Simulation summary

the reaction Mo(CH2CHCH2)Cp(CO)2* → Mo(CH2CHCH2)(CO)2* + (Cp)* on Mo(110) precovered with 1.7 CH2CHCH2 per nm², 1.75 nm² cell; harmonic transition-state theory on optB88-vdW//rev-vdW-DF2 (remark: the same calculation in rev-vdW-DF2 missed its lab check on clean surfaces' barriers; a lower path may have been missed; only an estimate, as no saddle converged; may be too fast, as any rise to the separated fragments isn't counted; DFT didn't follow the whole path); log10 of the reaction probability per collision from the gas (300 °C, if the layer doesn't block it): 0.0
reaction Ir(cod)* → Ir(cyclo[CCH2CH2CHCHCH2CH2CH])* + H* on Ir(111), cod: 1,5-cyclooctadiene; r2SCAN+rVV10//rev-vdW-DF2 (remark: this method puts whole depositions too far uphill); reaction energy (each species adsorbed separately): -0.32 eV
Rh in Fm-3m, cleavage through a sheet of Li on Rh sites in the (111) plane, 4.0 Li per nm² or 1 per 4 primitive cells of the plane, neutral cell, cut between atomic planes 2.19 Å apart; r2SCAN+rVV10 on r2SCAN geometries (remark: not checked against measurements); change in the rigid work of separation per Li atom (from the pure crystal's): -0.41 eV; peak traction (in rigid separation, estimated at r2SCAN's peak opening): 34.1 GPa; relative change in the peak traction (from the pure crystal's, estimated at r2SCAN's peak opening): -8.0 %
Zr2SnC MAX phase, relaxed using the r2SCAN functional; PBEsol + Boltzmann transport with a constant mean free path (remark: not checked against measurements); transverse orbital magnetoresistance Δρ/ρ (averaged over three axes, with field times mean free path at 100 T nm): 0.83 %; transverse orbital magnetoresistance Δρ/ρ (averaged over three axes, with field times mean free path at 1000 T nm): 26 %; longitudinal orbital magnetoresistance Δρ/ρ (averaged over three axes, with field times mean free path at 100 T nm): 0.35 %; longitudinal orbital magnetoresistance Δρ/ρ (averaged over three axes, with field times mean free path at 1000 T nm): 7.9 %
Mo at the symmetric tilt GB in hcp Ru with boundary plane (11-23) and tilt axis [1-100], dopant on Ru site, 1.21 dopant atoms/nm²; LAK + Landauer transport (remark: the same calculation in r2SCAN missed its lab check on pure metals' clean boundaries; may not be converged); specific resistance added to the clean boundary's: -0.006 fΩ m²; specific resistance: 0.651 fΩ m²; mean electron reflection probability: 53.2 %; Landauer conductance per area: 0.8178 ×10¹⁵ S/m²
hexagonal ReB2 in P63/mmc, r2SCAN structure; LAK + Boltzmann transport with a constant mean free path (remark: not checked against measurements); transverse orbital magnetoresistance Δρ/ρ (averaged over three axes, with field times mean free path at 100 T nm): 0.15 %; transverse orbital magnetoresistance Δρ/ρ (averaged over three axes, with field times mean free path at 1000 T nm): 7.6 %; longitudinal orbital magnetoresistance Δρ/ρ (averaged over three axes, with field times mean free path at 100 T nm): 0.062 %; longitudinal orbital magnetoresistance Δρ/ρ (averaged over three axes, with field times mean free path at 1000 T nm): 3.6 %
the reaction Ir(CH3CH(CH2)CH3)F5* → Ir(CH3C(CH2)CH3)F5* + H* on Al/Ir-terminated IrAl(110); rev-vdW-DF2 (remark: this method puts whole depositions too far uphill; a bond is so stretched that an adsorbate may be little more than its pieces); reaction energy (each species adsorbed separately): -0.14 eV
amorphous multicomponent oxide with In, Ga and Zn cations in a mole ratio of 1:1:4, In atom (bonded to 5 O and 1 H; to 6 O without the defect; 1.93 Å from the defect) at an O vacancy holding one H (charge +1; as H on metal; the missing O was bonded to 1 In and 2 Zn; nearest metals Zn at 1.8 Å, In at 2.0 Å, Zn at 3.0 Å, Zn at 3.1 Å and Ga at 3.1 Å); HSE06 on r2SCAN geometries (remark: such values missed their lab check, which had only other elements; a learned potential made the glass); quadrupole coupling C_Q of ¹¹⁵In: 85 MHz
H:Si0.5Ge0.5(100)-(2×1) with both atoms of every dimer singly H-terminated, C atom (in C5H9O2; bonded to 2 C and O) of reacted acetylacetone (enol) (turned into C5H9O2 (with H from the slab, on Si)), adsorbate coverage of 0.82 per nm²; r2SCAN+rVV10 (remark: one random arrangement of the alloy; other products may be lower); shortest bond length C-C: 1.34 Å; longest bond length C-C: 1.49 Å; bond length C-O: 1.36 Å; height above the adsorbate-free surface's top heavy atom: 3.1 Å
amorphous In-Ga-Zn oxide (In:Ga:Zn = 1:4:1), In atom (bonded to 5 O; to 6 O without the defect; 2.55 Å from the defect) at an O vacancy (charge 0; the missing O was bonded to 1 In and 2 Ga; nearest metals Ga at 1.3 Å, Ga at 1.7 Å, In at 2.5 Å, Ga at 3.1 Å and Ga at 3.4 Å); LAK on r2SCAN geometries (remark: such values missed their lab check, which had only other elements; a learned potential made the glass); quadrupole coupling C_Q of ¹¹⁵In: 265 MHz
amorphous multicomponent oxide with In, Ga and Zn cations in a mole ratio of 2:1:1, O atom (bonded to 1 In and 2 Ga; to 2 In and 2 Ga without the defect; 2.57 Å from the defect) at an O vacancy holding two H (charge +2; as one H on metal and a hydroxyl; the missing O was bonded to 2 Ga and 1 Zn; nearest metals Ga at 1.8 Å, Ga at 1.9 Å, Zn at 2.1 Å, Ga at 2.5 Å and Ga at 3.7 Å); HSE06 on r2SCAN geometries (remark: such values missed their lab check; a learned potential made the glass); quadrupole coupling C_Q of ¹⁷O: 4.48 MHz
polar orthorhombic (Pca21) HfO2, clamped to the polar phase's (001) plane at +2% biaxial strain, in its own lowest orientation; LDA (remark: not checked against measurements); shortest edge of the pseudocubic cell: 4.912 Å; middle edge of the pseudocubic cell: 5.077 Å; longest edge of the pseudocubic cell: 5.286 Å
CHNH2* → CNH2* + H* on Hf/N-terminated HfN(100); r2SCAN+rVV10//rev-vdW-DF2 (remark: the same calculation in rev-vdW-DF2 missed its lab check; the program warned about an electronic state); activation barrier from the adsorbed reactant: 1.31 eV
monoclinic ZrO2 in P21/c, #14, Mn at the Zr position; HSE06; distance from the Mn atom to its nearest neighbour, O (charge -1): 1.87 Å; displacement of the Mn atom from the lattice site (charge -1): 0.28 Å; distance from the Mn atom to its nearest neighbour, O (charge -2): 2.09 Å; displacement of the Mn atom from the lattice site (charge -2): 0.08 Å
B-doped layered hexagonal Al0.67Sc0.33N (2.08% of cation sites, layers held flat), stress-free, Al31Sc16BN48 SQS supercell, one configuration; r2SCAN (remark: not checked against measurements); lattice constant a: 3.410 Å; lattice constant c: 4.328 Å
pyridine adsorbed on hydroxylated bixbyite Y2O3(111), with 3.1 bridging OH per nm², coverage 0.52 per nm², intact; ωB97M-V//r2SCAN+rVV10 (remark: not checked against measurements); adsorption energy (negative if bound): -1.13 eV